compound; space group; functional; result
Ca6GaSn2; P-62m; DFT (r2SCAN); "dNN(Ca–Ga) 3.11 Å; dNN(Ca–Sn) 3.24 Å"
LiCr(CO3)(SO4); P2_1; r²SCAN+U; "dNN(C–O) 1.23 Å; dNN(S–O) 1.47 Å; dNN(Li–O) 1.87 Å; dNN(Cr–O) 1.96 Å"
Fe2Ni2Pd3; C2/m; DFT (r2SCAN); "dNN(Fe–Ni) 2.42 Å; dNN(Fe–Pd) 2.57 Å; dNN(Ni–Pd) 2.58 Å"
Zr2Ni2Sb; P4/mbm; DFT (r2SCAN); "shortest Ni–Ni distance 2.42 Å; dNN(Ni–Sb) 2.69 Å; dNN(Zr–Ni) 2.72 Å"
Mg2Pt3In; Cmmm; DFT (r2SCAN); "dNN(Mg–Pt) 2.75 Å; dNN(Pt–In) 2.79 Å"
Ba2Rh; C2/m; r²SCAN+rVV10; "shortest Rh–Rh distance 2.67 Å; dNN(Ba–Rh) 2.97 Å"
NpAm2O6; P-3m1; DFT (r2SCAN); "dNN(Np–O) 2.21 Å; dNN(Am–O) 2.33 Å"
BaCu2Au3; P6/mmm; DFT (r2SCAN); "dNN(Cu–Au) 2.64 Å; dNN(Ba–Cu) 3.37 Å"
VNi6Pt; P-6m2; DFT (r2SCAN); "shortest Ni–Ni distance 2.47 Å; dNN(V–Ni) 2.52 Å; dNN(Ni–Pt) 2.53 Å"
BaRh6Ga12; R-3m; DFT (r2SCAN); "dNN(Rh–Ga) 2.48 Å; dNN(Ba–Ga) 3.35 Å"
BaAu2GaAl; I-4m2; DFT (r2SCAN); "dNN(Au–Al) 2.61 Å; dNN(Au–Ga) 2.61 Å; dNN(Ba–Au) 3.55 Å"
Ni6IrCu; P4/mmm; DFT (r2SCAN); "dNN(Ni–Cu) 2.48 Å; shortest Ni–Ni distance 2.48 Å; dNN(Ni–Ir) 2.52 Å"
Ca2BiIrO8; Cmmm; DFT (r2SCAN); "dNN(Ir–O) 1.79 Å; dNN(Bi–O) 2.02 Å; dNN(Ca–O) 2.22 Å"
RbSrTiF6; Imma; r²SCAN+U; "dNN(Ti–F) 1.95 Å; dNN(Sr–F) 2.36 Å; dNN(Rb–F) 2.87 Å"
BaAsSe2; C2; r²SCAN+rVV10; "dNN(As–Se) 2.38 Å; dNN(Ba–Se) 3.22 Å"
Ba(AsF6)(BF4); Pnma; DFT (r2SCAN); "dNN(B–F) 1.40 Å; dNN(As–F) 1.71 Å; dNN(Ba–F) 2.61 Å"